DFT results

| formula | space group | system | theory | remark | result |
|---|---|---|---|---|---|
| NiP3 | Im-3, #204 | neutral P_i defect, 32-atom cell, Ni-rich growth conditions | LDA | doubtful: it includes the strain energy of another functional's geometry | defect formation energy 2.14 eV |
| rock-salt SnP | Fm-3m, #225 | - | PBEsol | doubtful | density of states within about 0.4 eV of the Fermi level 0.326 states/eV per atom |
| PbSi2N4 | I-42d, #122 | In_Pb defect, 1 in every 4 substituted | PBE | - | lattice constant a 6.895 Å; lattice constant c 7.053 Å; mean distance from the doped site to its 4 nearest neighbours 2.122 Å; change in volume per atom -0.591 % |
| alpha-CdSO4 | - | (1 0 0) face, 6.6 Å thick | PBE | - | calculated band gap 2.85 eV |
| Nb6AsP5 | C2 | Ti substituting for Nb (site 4 of 4), 1 in 30 | PBEsol | doubtful: it includes the strain energy of another functional's geometry | substitution energy -0.25 eV |
| monoclinic BaBiO3 | C2/m, #12 | N_O defect (3-fold site), with 8.33% nitrogen | optB88-vdW | - | density of states within about 0.4 eV of the Fermi level 0.126 states/eV per atom |
| CsRbPbSnCl6 | P2/m, #10 | - | PET-OMat-S (machine-learned potential) | - | energy of formation -1.65 eV/atom |
| MgZnO2 | P-4m2, #115 | Ag_Mg defect, 1 in every 8 substituted | optB88-vdW+U | - | net spin moment of the cell 1 μB; largest spin moment on one atom 0.310 μB |
| Pb4Te3Se | Pm-3m, #221 | - | PW91 | doubtful: the cell and its end members may not have kept one structure | energy of mixing from PbSe and PbTe in the Fm-3m structure 21.67 meV/atom |
| BiInSe3 | - | neutral In vacancy in a sheet, 20-atom cell, from the pure elements | PBE | - | defect formation energy 3.67 eV |
| TaWS2Se2 | P3m1, #156 | I_Se defect (next to 3 W), 1 in every 8 substituted | LDA | doubtful: the cells may differ in a second way, such as a distortion that only some of them made, so their differences needn't come from the stated change | density of states within about 0.4 eV of the Fermi level 0.377 states/eV per atom |
| La2CoNi | R3m, #160 | (11-20) face, 8.1 Å thick | PBE | doubtful: the cell's symmetry or starting geometry may have kept it from a lower structure | mean distance to the nearest neighbour 2.396 Å; distance between the film's outermost nuclei 6.313 Å; shortest distance between two atoms 2.206 Å |
| ScBC | - | (11-20) slab, approximately 7 Å thick, with Hf on the outermost Sc sites | optB88-vdW | - | density of states within about 0.2 eV of the Fermi level 0.257 states/eV per atom |
| Mg2TiGeO6 | R3, #146 | - | PW91 | - | calculated widest gap near the Fermi level 3.150 eV; calculated gap between filled and empty levels 3.150 eV |
| rock-salt AgCl | Fm-3m | (001) surface, 11.2 Å film | PBE | - | surface energy 0.13 J/m2 |
| BiSbTe3 | R-3m, #166 | 2D form, 1-layer | r²SCAN+D4 | doubtful | ionization energy 5.27 eV |
| perovskite KNiF3 | Pm-3m | neutral K vacancy, 40-atom cell | r²SCAN | - | mean outward shift of the defect site's first shell of neighbours 0.068 Å; largest shift of a host atom 0.068 Å |
| tetragonal CsO2 | I4/mmm | (001) surface, 17.9 Å film | PBEsol | - | work function 4.17 eV |
| delta′-Ti2N | I41/amd | O substituting for N, 1 in 10 | PBE | - | lattice constant a 4.147 Å; lattice constant c 8.852 Å; mean distance from the doped site to its 6 nearest neighbours 2.089 Å; change in volume per atom -0.166 % |
| NaCrSe2 | R-3m, #166 | (11-20) face, 7.6 Å thick | LDA | - | net moment 0.75 μB/atom |
| HgZn4S5 | R3m | - | LDA | doubtful: it includes the strain energy of another functional's geometry | energy of formation -0.78 eV/atom |
| TiMoSi2 | Pmn21, #31 | - | SevenNet-l3i5 (machine-learned potential) | - | lowest optical phonon at the zone centre (negative if imaginary) 103.0 cm⁻¹ |
| Ni3In2Sb2 | C2/m, #12 | - | r²SCAN | - | energy of formation -0.17 eV/atom |
| TiNbO4 | Pnc2, #30 | (0 1 0) face, 9.3 Å thick | PBEsol | doubtful: the gap is so narrow that the bands may be crossed or inverted | calculated smallest direct gap 0.102 eV |